First-principles data

With r2SCAN+rVV10, we obtain for a Ge atom (in GeH3; bonded to 3 H, and to Pt of the surface) of the adsorbed product of the step GeH4 → GeH3* + H* on uncovered (111) face of platinum (coverage 0.94 per nm²) (remark: the program warned about the relaxation's electronic state; the product may have lower forms) a length of the Ge–H bond of 1.53 angstrom, a Ge–Pt bond length to the surface of 2.41 angstrom and a height z (z = 0 at the top heavy atom of the adsorbate-free surface) of 2.5 angstrom.

Calculations on interstitial Si in 3C-SiC (F-43m) (3C polytype, charge +2, spin 1, about C3v symmetry, nucleus: Si with 4 C at 1.83 Å and 6 Si at 2.38 to 2.40 Å, part of the defect and with the most spin) with PBEsol on HSE06 geometries (remark: the ground state is unsure; the cell is far too small for this state) yield a spin-up minus spin-down electron count in the atom's Voronoi cell of 0.048 electrons.

Calculations on an Al atom (bonded to H and 2 C, and to 2 O of the surface) of intact adsorbed AlHMe2 on hydroxylated m-HfO2(-111) with terminal and bridging OH coverages of 2.3 and 2.3 nm⁻² (coverage 0.76 per nm²) with r2SCAN on r2SCAN+rVV10 geometries (remark: a bond of the surface opens) yield an atoms-in-molecules (AIM) charge on Al in the ground state of 2.38 e, a Bader atomic charge q(Al) in the core-hole final state, hole charge counted of 2.52 e and an adsorbate's uptake of Bader electrons in response to core ionisation (overstates the charge transfer) of 0.32.

Calculations on an O atom (bonded to 2 In and 2 Zn at 2.01 to 2.42 Å) in amorphous In-Zn-O with In:Zn = 2:1 (defect-free, quenched sample 7) with DFT (r2SCAN) (remark: such values missed their lab check; a learned potential made the glass) yield a NQCC C_Q for ¹⁷O of -4.46 MHz and a quadrupolar asymmetry parameter ηQ of 0.26.